Simulation summary

## SrCoRuO5 (P21/c), (010) surface
r²SCAN results
ionization potential: 4.66 eV

## Ni2GeO4 (Fd-3m), (100) surface
r2SCAN+U+rVV10 results
ionization potential: 6.97 eV

## PbTi2O5 (Pmmn, no. 59), (001) facet
r²SCAN results
ionization potential: 4.90 eV

## PbCuO2 (Imma), (121) surface
r²SCAN results
ionization potential: 5.30 eV

## Li4Ca3Si2N6 (C2/m, no. 12), (010) facet
r²SCAN results
ionization potential: 2.94 eV

## Ti2GeO6 (P42/mnm, no. 136), (110) facet
r²SCAN results
ionization potential: 7.90 eV

## BaCaGaF7 (P21/c, no. 14), (10-2) facet
r²SCAN results
ionization potential: 9.03 eV

## Sr2NiMoO6 (I4/m, no. 87), (100) facet
r2SCAN+U+rVV10 results
ionization potential: 5.86 eV

## Ag2HgSiSe4 (Pc), (010) surface
r2SCAN+rVV10 results
ionization potential: 5.68 eV

## CaZn2Sb2 (P-3m1, no. 164), (0001) facet
r2SCAN+rVV10 results
ionization potential: 4.55 eV

## Al2BiAs (I-42d, no. 122), (110) facet
r2SCAN+rVV10 results
ionization potential: 5.01 eV

## RbGdCdSe3 (Cmcm, no. 63), (010) facet
r2SCAN+rVV10 results
ionization potential: 3.41 eV

## Cr3(PO4)2 (P21/c, no. 14), (011) facet
r2SCAN+U+rVV10 results
ionization potential: 4.58 eV

## K2Mo3O10 (C2/c), (110) surface
r²SCAN results
ionization potential: 7.34 eV

## Y2PbO (I-42d, no. 122), (110) facet
r²SCAN results
ionization potential: 3.35 eV

## CrTiNbO6 (P42nm), (110) surface
r2SCAN+U+rVV10 results
ionization potential: 6.44 eV

## Hf2ZrN4 (Fd-3m, no. 227), (100) facet
r²SCAN results
ionization potential: 4.66 eV

## MoO3-II, (001) facet
r2SCAN+rVV10 results
ionization potential: 8.88 eV
lab value: MoO3 (Pnma): ionisation energy = 9.5 eV

## Cd5Te4Se (P3m1, no. 156), (11-20) facet
r2SCAN+rVV10 results
ionization potential: 5.63 eV

## LiMn3O6 (I41/amd, no. 141), (001) facet
r²SCAN results
ionization potential: 6.09 eV

## Y12Bi3PaO28 (C2/m), (30-1) surface
r²SCAN results
ionization potential: 5.90 eV

## Ag2SnTeSe2 (Cmc21), (100) surface
r2SCAN+rVV10 results
ionization potential: 5.41 eV

## NaGe2N3 (Cmc21, no. 36), (110) facet
r²SCAN results
ionization potential: 4.82 eV

## MgNb2O6 (Pbcn), (010) surface
r2SCAN+rVV10 results
ionization potential: 7.79 eV